DFT results

a-InGaZnO$_{4}$ cooled at a rate of 3 × 10¹² K/s, 24 Zn atoms, non-defective cell, melt-quench realization 1 by r²SCAN (remark: not checked against measurements; a learned potential made the glass) -> SD over atoms of the Zn 1s chemical shift (initial state) 0.24 eV, minimum initial-state ΔBE(Zn 1s) referenced to the average BE -0.59 eV, maximum initial-state Zn 1s binding-energy shift relative to the mean over these atoms 0.37 eV
SiF3CH3 adsorbed on Mo/Si-terminated tetragonal MoSi2(110) by rev-vdW-DF2 -> nearest surface Mo distance from adsorbate F 2.54 Å, adsorbate C–H bond length 1.10 Å, adsorbate C–Si bond length 1.83 Å, maximum Si-F bond length within the adsorbate 1.62 Å
the reaction AlH(CH3)2I* + Cu* → Al(CH3)2I* + CuH* on Al-terminated θ-CuAl2(001) by RPBE//rev-vdW-DF2 (remark: this method puts whole depositions too far uphill; the surface itself rearranges) -> Δ$_{r}$E for separately adsorbed species -0.05 eV
SiI$_{3}$OC(CH$_{3}$)(CHC(CH$_{3}$)(O)) on CoSi$_{2}$(110) terminated by both Co and Si by rev-vdW-DF2 (remark: this method missed its lab check; a lower, chelated state may have been missed) -> E$_{ads}$ (negative if bound) -2.17 eV, formation energy with respect to gaseous CH$_{4}$, H$_{2}$O, SiH$_{4}$, HI and H$_{2}$ 0.73 eV
Al3Sc (space group Pm-3m), dissolved Ir, rich limits set by the pure elements or spontaneous vacancies, ignoring other compounds by optB86b-vdW on r2SCAN geometries (remark: the same calculation in r2SCAN missed its lab check) -> equilibrium activation energy for diffusion by the Al vacancy mechanism, relative to its most stable site (Al-rich limit) 3.35 eV, activation energy for Al-vacancy-mediated diffusion at equilibrium under Sc-rich conditions, referenced to the most stable site 2.71 eV
tungsten (space group Im-3m), N at a vacancy trap site, N neighboring 5 W, incl. vacancy formation, μ_N from NH$_{3}$ with H$_{2}$ as product by RPBE on rescaled r2SCAN geometries (remark: not checked against measurements) -> E$_{sol}$ (no ZPE) 3.38 eV, heat of solution with the ZPE correction calculated in r2SCAN 2.98 eV
adsorbate-free Si(001)-(2x1), band of the antisymmetric Sn-H stretch of SnH3 bonded to Si (one mode per cell) at the reacting site after the step SnH4(g) → SnH3* + H* (at the two atoms of one dimer (bare Si and bare Si)), in-plane cell area of 2.4 nm² by rev-vdW-DF2 (remark: the product may have lower forms) -> mean bond distance of the stretching bonds 1.723 Å
Ce-doped t-HfO$_{2}$ (P42/nmc, 6.25% Ce on cation sites), fully relaxed Hf$_{30}$Ce$_{2}$O$_{64}$ supercell, one special quasi-random structure by HSE06 (remark: not checked against measurements) -> calculated band-gap energy (counting any defect levels) 4.38 eV
Au$_{2}$Be (space group I4/mmm) by r²SCAN -> cell length a 2.8958 Å, unit-cell edge length c 10.2656 Å
gas-phase reaction CHCCHO → CHCCO + H by rev-vdW-DF2//PBE0-D3(BJ) -> ΔH$_{r}$(T = 298 K) 339.4 kJ/mol
bixbyite indium oxide (space group Ia-3), Br$_{\mathrm{i}}$ diffusion, path: the lowest for long-range travel, charge +1 by HSE06 (remark: not checked against measurements) -> migration energy 1.19 eV
alpha-quartz silica (space group P3$_{2}$21), F$_{\mathrm{i}}$–B$_{\mathrm{Si}}$ complex, charge -1, C1 symmetry, local vibrational mode: the 4th highest of 4, in a phonon gap by r²SCAN (remark: its lab check passed, but had no case like this; may lie within the host's longitudinal optical band) -> harmonic vibrational frequency shift on substituting ¹⁰B for the defect's ¹¹B 7.4 cm^-1
the reaction CHCCH* + O* → CHCC* + OH* on Mo(321) by harmonic transition-state theory on rev-vdW-DF2 (remark: this method missed its lab check on barriers) -> base-10 logarithm of the per-site forward rate constant in s⁻¹ at 200 °C and unit coverages -0.5, base-10 logarithm of the per-site forward rate constant in s⁻¹ at 300 °C and unit coverages 1.9, base-10 logarithm of the per-site forward rate constant in s⁻¹ at 400 °C and unit coverages 3.6, log10 of the reverse rate constant in s⁻¹ at 300 °C, per site at unit coverages 4.1
elementary step cyclo[C(CH$_{2}$CH$_{3}$)(SiCl$_{2}$)CHCHCHCH]* → cyclo[C(CH$_{2}$CH$_{3}$)(SiCl)CHCHCHCH]* + Cl* on the Ni/Si-terminated NiSi(111) surface by harmonic transition-state theory on rev-vdW-DF2 (remark: this method missed its lab check on barriers; the surface itself rearranges; the saddle has no imaginary mode on a rigid slab; the barrier may be too low, as DFT didn't follow the whole path) -> log10 of the reverse rate constant in s⁻¹ at 300 °C, per site at unit coverages 5.9
niobium (space group Im-3m), under [100] uniaxial tensile stress by r²SCAN (remark: past the first instability in r2SCAN) -> d(Nb–Nb) (most elongated Nb–Nb bond, tensile strain ε = 20%) 3.964 Å
monoclinic hafnium oxide (space group P2$_{1}$/c), Al$_{\mathrm{Hf}}$ center, total spin moment of 1 μB in the 0 charge state and 0 μB in the -1 charge state by r2SCAN + one-dimensional multiphonon theory with HSE06 coupling (remark: the same atoms are lower as another defect; the host also self-traps holes; from an extrapolated curve; near or past the s-wave limit, so it only shows fast capture; such values missed their lab check badly, and real capture can be far faster) -> direct multiphonon-emission cross section for valence-band hole capture at 300 K, q = -1 1.5e-14 cm²
Mn + Ge system (two neutral atoms in free space), unrestricted formalism, lowest electronic state obtained by scalar-relativistic r2SCAN (remark: spin-contaminated, so the true ground state's may differ) -> number of excess majority-spin electrons at a distance of 1.5 Å 3, number of excess majority-spin electrons at a distance of 1.6 Å 3, number of excess majority-spin electrons at a distance of 1.8 Å 3, number of excess majority-spin electrons at a distance of 2 Å 3, number of excess majority-spin electrons at a distance of 2.2 Å 3
amorphous oxide with a metal composition of In:Ga:Zn = 3:1:2, O atom (bonded to 1 In, 2 Ga and 1 Zn; 3.51 Å from the defect) at an O vacancy holding two H (charge +2; as one H on metal and a hydroxyl; the missing O was bonded to 2 In and 1 Ga; nearest metals In at 2.1 Å, In at 2.4 Å, Ga at 2.4 Å, Ga at 3.2 Å and Zn at 3.5 Å) by LAK on r2SCAN geometries (remark: such values missed their lab check; a learned potential made the glass) -> NQCC C_Q for ¹⁷O -2.26 MHz
Al-for-Si substitution at an undercoordinated Si site (three Si–N back bonds, one dangling bond) near the interface in SiO$_{2}$-capped Si$_{3}$N$_{4}$, 2.0 Å deep in a-Si$_{3}$N$_{4}$, measured from interface 1 by HSE06 (remark: one site in one model) -> net spin moment, q = -1 1 μ_B, nearest-neighbor distance of the Al atom, to N, charge state -1 1.84 Å, intrinsic atomic orbital charge, Al atom, q = -1 0.70 e, maximum on-site spin moment from Hirshfeld partitioning, on Al, charge state -1 0.61 μ_B
N on O's site in amorphous In-Zn oxide (In:Zn = 1:1), at an O site originally bonded to Zn at 1.96 Å, In at 2.02 Å, In at 2.14 Å by HISS (remark: a learned potential made the glass; not checked against measurements, and a related check on crystals missed; a single hole may be bound too weakly; one site in one model) -> (1+/0) thermodynamic transition level below the conduction band edge 1.03 eV, (0/1−) thermodynamic transition level below the conduction band edge 0.33 eV, (1+/0) thermodynamic transition level above the valence band edge 1.94 eV, (0/1−) thermodynamic transition level above the valence band edge 2.65 eV
4H-silicon carbide, Vac$_{\mathrm{C}}$–Mg$_{\mathrm{Si}}$ complex, 4H polytype, charge +1, spin 1/2, on the hexagonal site of Si and the quasi-cubic site of C, about C1 symmetry, nucleus: Si with 4 C at 1.86 to 1.89 Å, 1.86 Å from the atom with the most spin by DD-PBE0 on HSE06 geometries -> ∫(ρ↑ − ρ↓) dV over the atom's Voronoi cell 0.002 electrons
amorphous oxide with a metal composition of In:Ga:Zn = 1:3:6, O atom (bonded to 1 In, 1 Ga and 2 Zn at 1.85 to 2.24 Å), non-defective cell, melt-quench realization 2 by r2SCAN with semicore states (remark: such values missed their lab check; a learned potential made the glass) -> NQCC C_Q for ¹⁷O -2.08 MHz
an isolated pair of neutral S and La atoms, lowest electronic state found, relative to the separate atoms by scalar-relativistic MP2 (remark: not checked against measurements) -> E$_{int}$ at R = 1.5 Å 18.61 eV, E$_{int}$ at R = 1.6 Å 10.28 eV, E$_{int}$ at R = 1.8 Å 0.563 eV, E$_{int}$ at R = 2 Å -3.939 eV, E$_{int}$ at R = 2.2 Å -5.709 eV
Li$_{2}$AgIn (space group F-43m) by r²SCAN (remark: not checked against measurements) -> product of bulk resistivity and electron mean free path, ρ₀λ, for constant mean free path 9.79 ×10⁻¹⁶ Ω m²
W at the Σ11 (113)[1-10] symmetric tilt grain boundary in fcc Rh, one solute atom per 0.84 nm² by PBEsol (remark: only its sign in r2SCAN was checked against measurements) -> free-surface minus interface segregation energy per solute atom (Rice-Wang, negative = embrittling), with the most stable site on either fracture surface -0.07 eV
fcc Cu(100) with a thin melt-quenched Cu$_{2}$O overlayer, 38 atoms/nm² layer, averaged over 2 samples, 102 Å² surface cell by r²SCAN (remark: not checked against measurements; a learned potential made the layer) -> k∥-conserving fraction of electron reflection 0.15, fraction of electrons reflected into a different band 0.00
beta-Ga2O3 (space group C2/m), N on O's site next to N on O's site, charge +1, spin 1/2, on the O site with 3 Ga at a mean 1.87 Å and the O site with 3 Ga at a mean 1.87 Å, about C2h symmetry, nucleus: N with 1 N at 1.37 Å and 3 Ga at 1.97 to 2.30 Å, part of the defect and with the most spin, mean of 2 alike by HSE06 (remark: this charge is never the stable one) -> spin-up minus spin-down p occupation in the atom's PAW sphere 0.253 electrons
Pca21-phase ZrO$_{2}$ in which Ce fills adjacent cation planes normal to b in turn, on 6.25% of the cation sites, Zr$_{30}$Ce$_{2}$O$_{64}$ cell at zero stress, coherent polarization reversal in which polar layers become spacers and vice versa by r2SCAN+rVV10 -> mean anion–cation relative displacement 0.561 Å, average dynamical charge per anion along the switching path -1.96 e
anatase titanium dioxide (space group I4$_{1}$/amd), H$_{\mathrm{i}}$–Vac$_{\mathrm{Ti}}$ complex, charge -3, C1 symmetry, local vibrational mode: the 2nd highest of 2, a bend or wag of H across its bond to O by HSE06 at r2SCAN's lattice -> harmonic frequency 1013 cm^-1
the gas-phase reaction GaMe2(NiPr2) → GaMe2(NHiPr) + propene by CCSD(T)//PBE0-D3(BJ) (remark: not checked against measurements) -> 298 K reaction enthalpy 61.6 kJ/mol
amorphous In-Ga-Zn oxide (In:Ga:Zn = 2:1:1), In atom (bonded to 5 O at 2.05 to 2.23 Å), defect-free, quenched sample 1 by LAK on r2SCAN geometries (remark: such values missed their lab check, which had only other elements; a learned potential made the glass) -> C_Q(¹¹⁵In) -252 MHz
gaseous PbH3, name: lead trihydride by ωB97X-D3(BJ) -> Pb–H distance (center to ligand) 1.768 Å, H–Pb–H interatomic angle 109 deg